- TiFe in Pm3̄m, DFT-r2SCAN optimised crystal structure: DFT (r2SCAN) ρ₀λ product (constant mean free path approximation) 21.7 ×10⁻¹⁶ Ω m²